Simulation summary

Within r2SCAN, an O atom (bonded to 1 In and 2 Ga; 3.11 Å from the defect) (the lower in coupling of 2 such) at an O vacancy holding one H (charge -1; as H on metal; the missing O was bonded to 3 In and 1 Zn; nearest metals Zn at 1.6 Å, In at 1.9 Å, In at 2.4 Å, In at 2.4 Å and Ga at 3.5 Å) in InGaZnO4 in the amorphous phase (remark: such values missed their lab check; a learned potential made the glass; metals trap two of the electrons, and in HSE06 such forms are almost never as stable as charge +1) is found to have an electric quadrupole coupling constant C_Q of the O-17 nucleus of 5.12 MHz and a η (EFG) of 0.40.